| Crystal | Symmetry | System | Functional | Remark | Surface energy σ [J/m2] |
|---|---|---|---|---|---|
| strontium (Sr) | Fm-3m, cubic | (100) surface plane | r²SCAN | - | 0.37 |
| (10-11) BaSrCaIn6O12 surface | P-6, hexagonal | - | r²SCAN | - | 1.34 |
| (110) Rb8Na16Sb8Se31S surface | Cm, monoclinic | - | r²SCAN | may be polar | 0.35 |
| (021) YSc4O surface | Cmcm, orthorhombic | - | r²SCAN | - | 1.14 |